Simulation summary

With GGA-PBEsol, we obtain for W2ZrN3 (space group No. 139) a near-Fermi-level density of states (DOS, window half-width ≈ 0.2 eV) of 0.512 states/eV per atom.

With LDA, we obtain for TiVO4 (space group I-4m2) (-3% biaxial strain in the (110) plane, other dimensions held) a near-Fermi-level density of states (DOS, window half-width ≈ 0.2 eV) of 0.483 states/eV per atom, a spin polarisation of the electronic states near the Fermi level of 84.41 % and a maximum atom-resolved spin moment of 0.770 μB.

With r²SCAN, we obtain for rutile VO2 (space group P42/mnm) (+1.6% biaxial strain in the (100) plane, other dimensions held) a near-Fermi-level density of states (DOS, window half-width ≈ 0.2 eV) of 0.468 states/eV per atom, a spin polarisation of the electronic states near the Fermi level of 100 % and a maximum atom-resolved spin moment of 1.126 μB.

Calculations on MoHf2N3 (space group No. 71) with GGA-PBE yield a near-Fermi-level density of states (DOS, window half-width ≈ 0.2 eV) of 0.385 states/eV per atom.

With r2SCAN+D4, we obtain for ordered GaP0.2Sb0.8 (space group No. 123) (6 GPa) (remark: doubtful) a near-Fermi-level density of states (DOS, window half-width ≈ 0.2 eV) of 0.390 states/eV per atom.

With GGA-PBEsol, we obtain for AlCoIrTi (space group No. 99) a near-Fermi-level density of states (DOS, window half-width ≈ 0.2 eV) of 0.590 states/eV per atom, a ħω_p (directional average) of 2.951 eV, a bare in-plane plasma frequency ωp,ab of 3.388 eV, a directionally averaged resistivity–mean free path product of 17.17 10⁻¹⁶ Ω m² and a bulk resistivity × MFP, basal plane of 12.99 10⁻¹⁶ Ω m².

Calculations on Al5Mg2 (space group No. 12) (same cell size and shape as In2Al5) with GGA-PBEsol yield a near-Fermi-level density of states (DOS, window half-width ≈ 0.2 eV) of 0.443 states/eV per atom.

With GGA-PBEsol, we obtain for Ni2Ge (space group P63/mmc) (at 6 GPa) a near-Fermi-level density of states (DOS, window half-width ≈ 0.2 eV) of 0.581 states/eV per atom.

Calculations on Mo2Zr2C3N (space group R-3m) with r²SCAN yield a near-Fermi-level density of states (DOS, window half-width ≈ 0.2 eV) of 0.341 states/eV per atom.

Calculations on Be5Hf (space group P6/mmm) (+3% shear strain between [1-100] and [0001]) with GGA-PBEsol yield a near-Fermi-level density of states (DOS, window half-width ≈ 0.2 eV) of 0.226 states/eV per atom, an elastic strain energy of 4.745 meV atom⁻¹ and a shearing stress of 5.346 GPa.

With vdW-DF-C09, we obtain for TiGeSi (space group No. 15) a near-Fermi-level density of states (DOS, window half-width ≈ 0.2 eV) of 0.371 states/eV per atom.

Calculations on WNbSi4 (space group No. 12) (+0.75% strain applied along the [010] axis) with GGA-PBE yield a near-Fermi-level density of states (DOS, window half-width ≈ 0.2 eV) of 0.259 states/eV per atom, an elastic strain energy of 0.557 meV atom⁻¹ and an applied uniaxial stress (σ > 0 for tension) of 1.802 GPa.

Calculations on TaNb2CN2 (space group P-6m2) with SCAN yield a near-Fermi-level density of states (DOS, window half-width ≈ 0.2 eV) of 0.388 states/eV per atom.

Calculations on cubic ReO3 (space group No. 221) with GGA-PBE (remark: doubtful) yield a near-Fermi-level density of states (DOS, window half-width ≈ 0.2 eV) of 0.225 states/eV per atom.

Calculations on Cu3Ni2 (space group No. 12) with GGA-PBEsol (remark: doubtful: the average over energy may be far from the value at the Fermi level itself, and can even change the other way) yield a near-Fermi-level density of states (DOS, window half-width ≈ 0.2 eV) of 0.820 states/eV per atom.

With r²SCAN, we obtain for CoMoGe (space group No. 189) a near-Fermi-level density of states (DOS, window half-width ≈ 0.2 eV) of 0.550 states/eV per atom, a spin polarisation of the electronic states near the Fermi level of -25.60 % and a maximum atom-resolved spin moment of 1.192 μB.

Calculations on SnPdAg2 (space group No. 156) (same cell size and shape as Ag2CuSn) with GGA-PBEsol yield a near-Fermi-level density of states (DOS, window half-width ≈ 0.2 eV) of 0.310 states/eV per atom.

Calculations on GaCuO2 (space group No. 99) with MS2 yield a near-Fermi-level density of states (DOS, window half-width ≈ 0.2 eV) of 0.333 states/eV per atom and an average band velocity magnitude at EF of 5.574 10⁵ m/s.

Calculations on In4NAs3 (space group R3m) (-1.2% biaxial strain in the (10-10) plane) with LDA yield a near-Fermi-level density of states (DOS, window half-width ≈ 0.2 eV) of 0.097 states/eV per atom, an elastic strain energy of 2.360 meV atom⁻¹ and an avg. in-plane stress (+ = tension) of -1.328 GPa.

With r²SCAN, we obtain for GaFe2N3 (space group No. 44) ((100) biaxial strain, ε∥ = +2.4%, ε⊥ = 0) a near-Fermi-level density of states (DOS, window half-width ≈ 0.2 eV) of 0.506 states/eV per atom.

With rSCAN, we obtain for Sn8CuAu (space group No. 21) a near-Fermi-level density of states (DOS, window half-width ≈ 0.2 eV) of 0.416 states/eV per atom.

With GGA-PBE, we obtain for WTiO5 (space group No. 38) ((001) biaxial strain, ε∥ = +3.6%, ε⊥ = 0) (remark: doubtful: the average over energy may be far from the value at the Fermi level itself, and can even change the other way) a near-Fermi-level density of states (DOS, window half-width ≈ 0.2 eV) of 0.080 states/eV per atom.

With GGA-PBEsol, we obtain for ordered W0.5Mo0.5 (space group No. 74) (-1.2% strain applied along the [010] axis) a near-Fermi-level density of states (DOS, window half-width ≈ 0.2 eV) of 0.523 states/eV per atom, an elastic strain energy of 2.686 meV atom⁻¹ and an applied uniaxial stress (σ > 0 for tension) of -4.447 GPa.

With GGA-PBEsol, we obtain for TiBiFe2O6 (space group R3) (+4.5% biaxial strain in the (0001) plane) a near-Fermi-level density of states (DOS, window half-width ≈ 0.2 eV) of 0.679 states/eV per atom, a maximum atom-resolved spin moment of 3.585 μB and an avg. in-plane stress (+ = tension) of 10.83 GPa.